Crystal  Symmetry  Case  Theory  Remark  Result
cubic MgZrNi2  #225  -  vdW-DF2  -  min. optical phonon freq. at Γ (imag. as negative) 116.0 cm⁻¹
La2Sc2Sn2N  I4/mmm  -  hybrid DFT (HSE06)  -  DOS near EF (about ±0.2 eV) 0.613 states/eV per atom; polycrystalline shear modulus in the Voigt-Reuss-Hill approximation 50.97 GPa; modulus of elasticity (Hill average) 125.6 GPa; elastic constant C11 148.6 GPa; elastic constant C12 64.06 GPa; elastic constant C13 32.47 GPa
half-Heusler YNiSb  -  (001)-plane biaxial strain: -1.2%  DFT-PBEsol  -  energy relative to the unstrained structure 4.609 meV per atom; average in-plane stress (tensile positive) -2.972 GPa
orthorhombic Cs4Zn4As3P  #44  -  DFT (r2SCAN)  doubtful  effective mass of electrons 0.38 m₀
LaLiSTe  R-3m  +1.5% biaxial strain in the (10-10) plane  DFT-PBEsol  without LO-TO splitting  highest-frequency Γ mode without LO–TO splitting 299 cm⁻¹
monoclinic Ba2SiF8  #12  -  DFT (r2SCAN)  -  min. optical phonon freq. at Γ (imag. as negative) 54.88 cm⁻¹; orientationally averaged electronic relative permittivity εr,∞ 2.083; static refractive index n(0) averaged over directions 1.443
monoclinic Ca3Sn2PbTe6  #12  -  DFT-PBEsol  -  compression modulus 44 GPa
tetragonal Ti4TaCo3  #123  -  hybrid DFT (HSE06)  without LO-TO splitting  highest-frequency Γ mode without LO–TO splitting 325 cm⁻¹
tetragonal Nb2SiSb3  #115  -  DFT (r2SCAN)  -  V/N 20.3 Å³/atom
cubic HfNiZn2  #216  -  DFT (LDA)  -  elastic constant C44 72.48 GPa; ν (Hill average) 0.375; vL (polycrystal) 4.409 km/s; polycrystalline shear wave velocity 1.972 km/s; Debye characteristic temperature from elastic data 276.7 K
monoclinic Sr2ThLi2Se5  #12  -  SevenNet-l3i5 (machine-learned potential)  -  polycrystalline shear modulus in the Voigt-Reuss-Hill approximation 19.11 GPa; modulus of elasticity (Hill average) 49.43 GPa; ν (Hill average) 0.293; vL (polycrystal) 3.579 km/s; polycrystalline shear wave velocity 1.936 km/s; Debye characteristic temperature from elastic data 215.6 K
orthorhombic InGa4As4Sb  #44  -  hybrid DFT (HSE06)  -  calculated energy band gap 0.70 eV
monoclinic Na2YScS4  #10  -  DFT (LDA)  -  calculated energy band gap 1.64 eV
trigonal CaInP  #156  -  PET-OMAD-S (machine-learned potential)  -  E_f -0.68 eV/atom
monoclinic CsKBe2Br6  #8  (100)-plane biaxial strain: +1.5%  mBEEF  -  calculated direct gap Eg,dir 5.322 eV
monoclinic MoTa2W3  #10  -  DFT-PBEsol  -  V/N 16.2 Å³/atom